DFT results

Calculations on MnHf₁₅O₃₂ [P1] with r2SCAN meta-GGA (remark: the magnetic order is undecided) yield a largest atomic moment of 2.56 μB, a magnetisation of 0.07 T and a lead of parallel spins over the best other order of 0.0 meV per magnetic atom.
Calculations on Lu₂Ir₃Al [P6₃/mmc] with r2SCAN meta-GGA yield a spin polarisation of the current, negative for the minority spin of 0.00 %, a lowest plasma frequency of any direction of 2.68 eV, a highest plasma frequency of any direction of 3.24 eV, a resistivity times mean free path of 23.2 10⁻¹⁶ Ω m², a resistivity times mean free path, along the best axis of 19.6 10⁻¹⁶ Ω m² and a resistivity times mean free path, along the worst axis of 25.6 10⁻¹⁶ Ω m².